Compound	Case	Theory	Result
(110) surface of tungsten carrying 3.5 F per nm² on the terrace	etch step *WF5 + *F → WF6(g) (the W is an adatom, and takes F from the terrace), 1.13 nm² cell	r2SCAN+rVV10	zero-point correction to the reaction energy to the separated products 0.02 eV
H-covered Ge(111) with one adatom bound to each topmost Ge	etch step (*Ge)GeBr3 + Br2(g) → *GeBr + GeBr4(g) (Br2 breaking the last Ge-Ge back bond), 1.25 nm² cell	r2SCAN+rVV10	zero-point energy correction to the reaction energy from separated reactants to separated products 0.02 eV